{"compound": "Ni-Al compound NiAl", "space_group": "Pm-3m, cubic", "system": "sheared along [100] on (001), cell otherwise free to relax", "method": "r²SCAN", "remark": "past the first instability in r2SCAN", "shortest Ni-Ni distance (among the unstrained crystal's neighbours, at the highest stress) [Å]": 2.71, "longest Ni-Ni distance (among the unstrained crystal's neighbours, at the highest stress) [Å]": 3.28, "shortest Al-Al distance (among the unstrained crystal's neighbours, at the highest stress) [Å]": 2.71, "longest Al-Al distance (among the unstrained crystal's neighbours, at the highest stress) [Å]": 3.28, "shortest Ni-Al distance (among the unstrained crystal's neighbours, at the highest stress) [Å]": 2.37, "longest Ni-Al distance (among the unstrained crystal's neighbours, at the highest stress) [Å]": 2.71}